First-principles data

We ran DFT (PBEsol) on NiPtCoRu (space group P4mm, No. 99) (remark: doubtful) and found that its net moment is 0.28 μB per atom.

When the (100) AgCo3 surface (space group Pmmn, No. 59) (film 6.2 angstroms in thickness) is calculated with DFT (PBE), the net moment is 1.31 μB per atom.

We ran r2SCAN meta-GGA on the (111) face-centered cubic Ni surface (film 6.0 angstroms in thickness) (remark: doubtful) and found that its net moment is 0.74 μB per atom.

We ran DFT (PBEsol) on the (110) Heusler Co2MnSb surface (space group Fm-3m, No. 225) (film 8.4 angstroms in thickness) and found that its net moment is 1.30 μB per atom.

When cubic NiO is calculated with revPBE (remark: not the ground state), the net moment is 0.93 μB per atom.

We ran HSE06 hybrid DFT on the (11-20) CrAgTe2 surface (space group P-3m1, No. 164) (film 8.3 angstroms in thickness) and found that its net moment is 0.75 μB per atom.

We ran DFT (PBEsol) on AgNi (space group P-6m2, No. 187) (remark: doubtful) and found that its net moment is 0.13 μB per atom.

We ran AM05 on a (001) thin film of FeCo (~8 Å slab cut parallel to the {110} planes of the cubic parent structure) and found that its net moment is 2.18 μB per atom.

When the (101) CuAl2-type CrSb2 surface (space group I4/mcm, No. 140) (film 4.3 angstroms in thickness) is calculated with DFT-LDA, the net moment is 1.24 μB per atom.

We ran DFT (PBE) on the (110) NiCoFe2 surface (space group P4/mmm, No. 123) (film 8.2 angstroms in thickness) and found that its net moment is 2.00 μB per atom.

We ran DFT-LDA on a (110) thin film of AlFe (thickness ≈ 8 Å, V substituted for the outermost Al) (remark: doubtful) and found that its net moment is 0.21 μB per atom.

We ran DFT-LDA on the (111) L12 FeNi3 surface (film 8.0 angstroms in thickness) and found that its net moment is 1.16 μB per atom.